Task: estimate the PET-OMAD-S+D3(BJ) (machine-learned potential) result for monoclinic ordered InP0.25Sb0.75 [Cm] (+1.6% (010) biaxial strain).
Answer: average volume per atom 31.5 Å3/atom

Task: estimate the PBEsol result for NdS [Fm-3m].
Answer: N(E) within ~0.2 eV of E_F 7.204 states/eV per atom, Fermi velocity averaged over the Fermi surface 0.380 10⁵ m/s, spin polarization near E_F 96.19 % and maximum site-projected spin moment 3.429 μ_B

Q: What does PET-OMat-S (machine-learned potential) give for rhombohedral BiCrO3 [R32]?
A: The elastic stiffness c44 is 58.74 GPa.

Q: What does PBEsol give for a sheet of VWSe4 (biaxial strain ε_∥ = +1%)?
A: The calculated bandgap energy is 0.00 eV.

Task: estimate the PBEsol result for NiAs-type MgTe [P6_3/mmc] (-2% (10-10) biaxial strain).
Answer: minimum optical phonon frequency ω_min at the Γ point (imaginary modes negative) 99.30 1/cm, mean high-frequency relative permittivity 9.049 and orientationally averaged refractive index in the long-wavelength limit 3.008

Experiment gives CrSi2 (P6422) a band gap of 0.35 eV (C40, thermal gap, resistivity and Hall effect).
Task: estimate the B3LYP result for C40 CrSi2.
Answer: calculated bandgap energy 1.63 eV

Task: estimate the PBEsol result for tetragonal ZrGeSi2O8 [I-4] (-0.75% (001) biaxial strain).
Answer: lattice strain Δd/d_0 of the (001) planes 0.999 %

Task: estimate the rigid-ion Morse (force field) result for tetragonal SrCaZr2O6 [I-42m] (under uniaxial strain of -1% in the [001] direction).
Answer: strain-induced change in total energy 1.854 meV per atom and σ_uniaxial (tensile > 0) -4.425 GPa

Task: estimate the HSE06@PBE result for orthorhombic AgSe [Pnma] (in the AgTe lattice).
Answer: calculated bandgap energy 1.08 eV

Q: What does rSCAN give for tetragonal ordered Hf0.25Zr0.75O2 [P-4m2] (-1.5% (001) biaxial strain)?
A: The calculated direct band gap is 4.777 eV.

Task: estimate the LDA result for monoclinic Mn2P2O7 [C2/m] (initial symmetry C2/m).
Answer: maximum site-projected spin moment 4.055 μ_B

Task: estimate the PET-OMat-S (machine-learned potential) result for orthorhombic NbW [Cmmm] (under uniaxial strain of -1.5% in the [010] direction).
Answer: minimum optical phonon frequency ω_min at the Γ point (imaginary modes negative) 147.1 1/cm

Q: What does LDA give for rhombohedral ordered AlAs0.75Sb0.25 [R3m] (pressure: 8 GPa)?
A: The directionally averaged hole effective mass (harmonic mean) is 0.276 m_0.

Task: estimate the PBEsol result for cubic Li2AgIn [F-43m].
Answer: N(E) within ~0.2 eV of E_F 0.319 states/eV per atom and Fermi velocity averaged over the Fermi surface 10.42 10⁵ m/s

Q: What does LDA give for orthorhombic ordered W0.5Mo0.5 [Cmmm] (-1% (001) biaxial strain)?
A: The average volume per atom is 15.2 Å3/atom.

Q: What does PBEsol give for PbSnO3 [R3c]?
A: The formation energy from the elements is -1.47 eV/atom.

Task: estimate the PBEsol result for monoclinic Pd2CoNiO4 [P2/m] (under uniaxial strain of -4.5% in the [001] direction).
Answer: average volume per atom 10.2 Å3/atom

Q: What does PBEsol give for TaZrC2 [R-3m] (on the lattice of TaNbC2)?
A: The N(E) within ~0.2 eV of E_F is 0.266 states/eV per atom, the Fermi velocity averaged over the Fermi surface is 7.530 10⁵ m/s, the VRH shear modulus G is 239.8 GPa, the VRH-averaged elastic modulus E is 593.7 GPa, the elastic stiffness c11 is 676.4 GPa and the elastic stiffness c12 is 197.9 GPa.

Q: What does HSE03 give for GaScN2 [P4/mmm]?
A: The calculated bandgap energy is 0.45 eV.

Task: estimate the LDA result for SnZnS2 [P4/mmm].
Answer: formation energy from the elements -0.11 eV/atom

Task: estimate the PET-OMAD-S (machine-learned potential) result for cubic Lu3ZrS4 [Pm-3m].
Answer: formation energy from the elements -1.72 eV/atom

When AuIn2 (Fm-3m) is measured, the Debye temperature is 187 K (CaF2 type, calorimetric, extrapolated to 0 K).
Task: estimate the PET-OMat-S (machine-learned potential) result for AuIn2 [Fm-3m].
Answer: aggregate compressional wave velocity V_P 2.878 km/s, polycrystalline transverse sound velocity 1.545 km/s and θ_D from elastic constants 176.9 K

Task: estimate the PBE+D3(BJ) result for monoclinic ZrPtS4 [P2/m] (under uniaxial strain of +3% in the [010] direction).
Answer: cell parameter a 5.548 Å, unit-cell edge length b 3.717 Å, c-axis lattice parameter 5.785 Å, theoretical density 5.784 g/cm³, ⟨d_NN⟩ 2.458 Å and shortest Zr–neighbor distance in the first coordination shell 2.540 Å

Task: estimate the HSEsol result for rhombohedral GaScO3 [R-3].
Answer: calculated bandgap energy 6.19 eV

Task: estimate the PBEsol result for monoclinic ordered Ge0.5Si0.5O2 [P2].
Answer: average volume per atom 13.2 Å3/atom

Q: What does PBEsol+D3 give for tetragonal Cd5S2Se2Te [I-4m2] (under uniaxial strain of -4.5% in the [001] direction)?
A: The directionally averaged hole effective mass (harmonic mean) is 0.213 m_0, the strain-induced change in total energy is 2.220 meV per atom and the σ_uniaxial (tensile > 0) is -0.514 GPa.

Q: What does PET-OMat-S (machine-learned potential) give for tetragonal PdPb2 [I4/mcm] (-1% (001) biaxial strain)?
A: The strain-induced change in total energy is 1.567 meV per atom and the avg. in-plane stress (+ = tension) is -1.044 GPa.

Task: estimate the PBE result for a sheet of Ge2SSe (+2% biaxial strain in its plane) (remark: without LO-TO splitting).
Answer: highest-frequency Γ mode without LO–TO splitting 317 1/cm

Q: What does LDA give for cubic VTiO3 [Pm-3m] (pressure: 4 GPa)?
A: The magnetic moment per atom is 0.60 μB/atom.

Q: What does PBEsol give for orthorhombic ZrNbCrN3 [Imm2] (-2.25% (001) biaxial strain)?
A: The longest Nb–neighbour distance in the first coordination sphere is 2.268 Å and the lattice strain Δd/d_0 of the (001) planes is 1.999 %.

Task: estimate the HSE06@PBE result for a sheet of SnSSe.
Answer: calculated bandgap energy 1.63 eV

Task: estimate the PBEsol result for Sc2HfO5 [Cmc21] (on the lattice of Sc2TiO5).
Answer: calculated bandgap energy 4.81 eV